First-principles data

Sr2ZnSi (space group P21/m); r2SCAN; volume-normalised absorption cross-section of a small spherical particle in water over 400–700 nm: 22 μm²/μm³; volume-normalised absorption cross-section of a small spherical particle in water over 700–1350 nm: 4.4 μm²/μm³
MgNi2Zn (space group I4/mmm); r2SCAN; volume-normalised absorption cross-section of a small spherical particle in water over 400–700 nm: 24 μm²/μm³; volume-normalised absorption cross-section of a small spherical particle in water over 700–1350 nm: 5.1 μm²/μm³